Simulation summary

formula, system, method, remark, ΔBE(Ge 2p) vs. the Si0.5Ge0.5 interior mean [eV]
SiO2 on strain-relaxed Si0.5Ge0.5(001), Ge atom (bonded to 2 Si at 2.40 Å and 2 Ge at 2.44 to 2.45 Å; 8.9 Å into the Si0.5Ge0.5 from the interface) in a stack, HSE06 ΔSCF, atoms' shifts narrowly missed their lab check; one small model of the interface; the alloy is an ordered stand-in, 0.00